r2SCAN gives the 10 O atoms (those within 4 Å of the defect) at an O vacancy holding one H (charge -1; as H on metal; the missing O was bonded to 1 In, 1 Ga and 1 Zn; nearest metals Ga at 1.7 Å, Zn at 1.9 Å, Zn at 2.9 Å, In at 3.2 Å and In at 3.6 Å) in reduced-density amorphous InGaZnO$_{4}$ (ρ = 5.24 g cm⁻³) (remark: not checked against measurements; a learned potential made the glass; it may ionize in a larger cell; metals trap two of the electrons, and in HSE06 such forms are almost never as stable as charge +1; without the cell's charged background, about 0.2 eV higher per unit of positive charge) a mean initial-state ΔE$_{B}$(O 1s) relative to the same atoms with no defect of -0.12 eV. r2SCAN predicts that the 10 non-hydroxyl O atoms (those within 4 Å of the defect) at interstitial H (charge +1; as a hydroxyl; nearest metals Zn at 2.5 Å, In at 2.7 Å, In at 2.8 Å, In at 3.2 Å and In at 3.2 Å) in amorphous In-Ga-Zn-O (In:Ga:Zn = 2:1:1) (remark: not checked against measurements; a learned potential made the glass; without the cell's charged background, about 0.2 eV higher per unit of positive charge) has a mean initial-state ΔE$_{B}$(O 1s) relative to the same atoms with no defect of 0.09 eV. r2SCAN gives the 15 O atoms (those within 4 Å of the defect) at an O vacancy holding one H (charge -1; as H on metal; the missing O was bonded to 2 In and 2 Ga; nearest metals Ga at 2.0 Å, In at 2.1 Å, In at 2.2 Å, Ga at 2.2 Å and In at 3.5 Å) in amorphous In-Ga-Zn oxide (In:Ga:Zn = 3:2:1) (remark: not checked against measurements; a learned potential made the glass; metals trap two of the electrons, and in HSE06 such forms are almost never as stable as charge +1; without the cell's charged background, about 0.2 eV higher per unit of positive charge) a mean initial-state ΔE$_{B}$(O 1s) relative to the same atoms with no defect of -0.15 eV. r2SCAN predicts that the 13 O atoms (those within 4 Å of the defect) at an O vacancy (charge 0; the missing O was bonded to 2 In and 2 Zn; nearest metals Zn at 1.7 Å, Zn at 1.8 Å, In at 2.4 Å, In at 2.7 Å and Zn at 2.7 Å) in amorphous In-Ga-Zn-O (In:Ga:Zn = 5:1:3) (remark: not checked against measurements; a learned potential made the glass) has a mean initial-state ΔE$_{B}$(O 1s) relative to the same atoms with no defect of 0.01 eV. r2SCAN predicts that the 12 O atoms (those within 4 Å of the defect) at an O vacancy (charge 0; the missing O was bonded to 4 Zn; nearest metals Zn at 1.6 Å, Zn at 1.7 Å, Zn at 1.7 Å, Zn at 1.9 Å and Zn at 3.7 Å) in amorphous Ga-Zn-O with Ga:Zn = 1:5 (remark: not checked against measurements; a learned potential made the glass) has a mean initial-state ΔE$_{B}$(O 1s) relative to the same atoms with no defect of 0.03 eV. r2SCAN predicts that the 10 O atoms (those within 4 Å of the defect) at an O vacancy (charge +2; the missing O was bonded to 2 Ga and 1 Zn; nearest metals Ga at 2.3 Å, Zn at 2.7 Å, Ga at 3.2 Å, Ga at 3.4 Å and Zn at 3.5 Å) in amorphous In-Ga-Zn oxide (In:Ga:Zn = 1:3:2) (remark: not checked against measurements; a learned potential made the glass; without the cell's charged background, about 0.2 eV higher per unit of positive charge) has a mean initial-state ΔE$_{B}$(O 1s) relative to the same atoms with no defect of 0.27 eV. r2SCAN gives the 14 O atoms (those within 4 Å of the defect) at an O vacancy holding one H (charge -1; as H on metal; the missing O was bonded to 2 Ga and 2 Zn; nearest metals Ga at 1.5 Å, Ga at 1.6 Å, Zn at 1.9 Å, Zn at 2.4 Å and Zn at 2.9 Å) in amorphous Ga-Zn oxide (Ga:Zn = 1:1) (remark: not checked against measurements; a learned potential made the glass; metals trap two of the electrons, and in HSE06 such forms are almost never as stable as charge +1; without the cell's charged background, about 0.2 eV higher per unit of positive charge) a mean initial-state ΔE$_{B}$(O 1s) relative to the same atoms with no defect of -0.17 eV. r2SCAN predicts that the 13 O atoms (those within 4 Å of the defect) at an O vacancy (charge 0; the missing O was bonded to 4 In; nearest metals In at 1.6 Å, In at 1.8 Å, In at 2.2 Å, In at 2.5 Å and In at 3.6 Å) in amorphous In2O3 (remark: not checked against measurements; a learned potential made the glass) has a mean initial-state ΔE$_{B}$(O 1s) relative to the same atoms with no defect of 0.01 eV. PBEsol on r2SCAN geometries predicts that the model's 18 O atoms bonded to two Hf and one Ta in the amorphous HfO2 in a stack of amorphous HfO$_{2}$ layer between (001)-oriented TaN electrodes with an additional 4.8 oxygen atoms per square nanometre (remark: atoms' shifts narrowly missed their lab check; one small model of the interface; the stack has a lower, rebuilt form; the shift's zero is unsure by a few tenths of an eV) has a mean O 1s binding energy shift in the initial-state approximation, relative to the average binding energy in amorphous HfO$_{2}$ at 3–5.5 Å from the metal of 0.05 eV, a minimum initial-state ΔE$_{B}$(O 1s) relative to the mean E$_{B}$ at 3–5.5 Å from the metal in amorphous HfO$_{2}$ of -0.28 eV and an O 1s ΔBE (initial state, max) vs. the a-HfO$_{2}$ average at 3–5.5 Å from the metal of 0.48 eV. r2SCAN predicts that the 12 non-hydroxyl O atoms (those within 4 Å of the defect) at interstitial H (charge -1; as a hydroxyl; nearest metals Zn at 2.3 Å, Zn at 2.5 Å, Zn at 2.7 Å, In at 2.7 Å and In at 2.8 Å) in amorphous In-Ga-Zn-O (In:Ga:Zn = 4:2:3) (remark: not checked against measurements; a learned potential made the glass; it may ionize in a larger cell; metals trap two of the electrons, and in HSE06 such forms are almost never as stable as charge +1; without the cell's charged background, about 0.2 eV higher per unit of positive charge) has a mean initial-state ΔE$_{B}$(O 1s) relative to the same atoms with no defect of 0.10 eV. PBEsol on HSE06 geometries predicts that the model's 4 O atoms bonded to two Al and two Zn in the amorphous Al2O3 in a stack of amorphous Al2O3 on amorphous InGaZn4O7 (remark: atoms' shifts narrowly missed their lab check; one small model of the interface; includes this model's interface dipole) has a mean initial-state O 1s binding energy shift relative to the average in the amorphous InGaZn$_{4}$O$_{7}$ interior of -0.36 eV, a lower end of the range of initial-state O 1s binding energy shifts from the average line inside the amorphous InGaZn$_{4}$O$_{7}$ of -0.56 eV and a maximum initial-state O 1s core-level shift relative to the mean line inside the amorphous InGaZn$_{4}$O$_{7}$ of 0.01 eV. PBEsol on r2SCAN geometries gives the model's 47 O atoms bonded to three Zr in the monoclinic ZrO2(010) in a stack of stack of ZrO$_{2}$ (monoclinic, (010) orientation) between TiN(001) electrodes with its oxygen content raised by 5.5 atoms/nm² (remark: atoms' shifts narrowly missed their lab check; one small model of the interface; the shift's zero is unsure by a few tenths of an eV) a site-averaged O 1s core-level binding-energy shift (initial-state approximation, referenced to the mean for monoclinic ZrO$_{2}$(010) sites 3 to 5.5 Å from the metal) of -0.21 eV, a min. initial-state O 1s BE shift vs. the mean line in m-ZrO$_{2}$(010) at 3–5.5 Å from the metal of -0.43 eV and an upper end of the range of initial-state oxygen 1s XPS shifts from the mean peak position in monoclinic ZrO$_{2}$(010) at a distance of 3 to 5.5 Å from the metal of 0.03 eV. PBEsol on HSE06 geometries predicts that the model's 2 O atoms bonded to two Si in the amorphous Al2O3 in a stack of Al2O3/SiO2 on Si(001) (remark: atoms' shifts narrowly missed their lab check; one small model of the interface; includes this model's interface dipole) has a mean O 1s binding energy shift in the initial-state approximation with respect to the average line position within the amorphous SiO$_{2}$ on top of the channel of 0.39 eV, a lowest O 1s binding energy shift in the initial-state approximation with respect to the average line position within the amorphous SiO$_{2}$ on top of the channel of 0.38 eV and a highest O 1s binding-energy shift in the initial-state approximation, referenced to the average inside the amorphous SiO$_{2}$ on top of the channel of 0.41 eV. r2SCAN predicts that the 12 non-hydroxyl O atoms (those within 4 Å of the defect) at interstitial H (charge +1; as a hydroxyl; nearest metals In at 2.5 Å, In at 2.7 Å, In at 2.7 Å, Ga at 2.8 Å and Ga at 2.9 Å) in amorphous In-Ga-O with In:Ga = 3:1 (remark: not checked against measurements; a learned potential made the glass; includes a lasting rearrangement of the glass; without the cell's charged background, about 0.2 eV higher per unit of positive charge) has a mean initial-state ΔE$_{B}$(O 1s) relative to the same atoms with no defect of 0.08 eV. r2SCAN gives the 11 non-hydroxyl O atoms (those within 4 Å of the defect) at interstitial H (charge +1; as a hydroxyl; nearest metals In at 2.7 Å, In at 2.8 Å, In at 2.9 Å, In at 2.9 Å and In at 3.0 Å) in amorphous In-Ga-Zn-O (In:Ga:Zn = 2:3:1) (remark: not checked against measurements; a learned potential made the glass; without the cell's charged background, about 0.2 eV higher per unit of positive charge) a mean initial-state ΔE$_{B}$(O 1s) relative to the same atoms with no defect of 0.16 eV. r2SCAN predicts that the 11 O atoms (those within 4 Å of the defect) at an O vacancy holding one H (charge +1; as H on metal; the missing O was bonded to 3 Ga; nearest metals Ga at 1.9 Å, Ga at 2.4 Å, Ga at 2.6 Å, Ga at 3.0 Å and Zn at 3.3 Å) in amorphous Ga-Zn-O with Ga:Zn = 2:1 (remark: not checked against measurements; a learned potential made the glass; includes a lasting rearrangement of the glass; without the cell's charged background, about 0.2 eV higher per unit of positive charge) has a mean initial-state ΔE$_{B}$(O 1s) relative to the same atoms with no defect of -0.19 eV. r2SCAN predicts that the 16 O atoms (those within 4 Å of the defect) at an O vacancy holding one H (charge +1; as H on metal; the missing O was bonded to 1 In, 1 Ga and 1 Zn; nearest metals Ga at 1.7 Å, Zn at 1.9 Å, In at 2.9 Å, Zn at 3.5 Å and Ga at 3.5 Å) in amorphous In-Ga-Zn-O (In:Ga:Zn = 1:2:1) (remark: not checked against measurements; a learned potential made the glass; includes a lasting rearrangement of the glass; without the cell's charged background, about 0.2 eV higher per unit of positive charge) has a mean initial-state ΔE$_{B}$(O 1s) relative to the same atoms with no defect of 0.05 eV. r2SCAN predicts that the 13 O atoms (those within 4 Å of the defect) at an O vacancy (charge 0; the missing O was bonded to 1 In, 1 Ga and 2 Zn; nearest metals Ga at 1.6 Å, Zn at 1.7 Å, In at 2.4 Å, Zn at 2.6 Å and Zn at 3.3 Å) in amorphous In-Ga-Zn-O (In:Ga:Zn = 1:1:4) (remark: not checked against measurements; a learned potential made the glass) has a mean initial-state ΔE$_{B}$(O 1s) relative to the same atoms with no defect of -0.02 eV. PBEsol on r2SCAN geometries predicts that the model's 2 O atoms bonded to one Ta and one Ti in the amorphous Ta2O5 in a stack of TiN(001)/amorphous Ta$_{2}$O$_{5}$/TiN(001) (remark: atoms' shifts narrowly missed their lab check; one small model of the interface; the shift's zero is unsure by a few tenths of an eV) has a mean O 1s binding energy shift in the initial-state approximation, relative to the average binding energy in amorphous Ta$_{2}$O$_{5}$ at 3–5.5 Å from the metal of -0.36 eV, a minimum initial-state ΔE$_{B}$(O 1s) relative to the mean E$_{B}$ at 3–5.5 Å from the metal in amorphous Ta$_{2}$O$_{5}$ of -0.47 eV and an O 1s ΔBE (initial state, max) vs. the a-Ta$_{2}$O$_{5}$ average at 3–5.5 Å from the metal of -0.26 eV.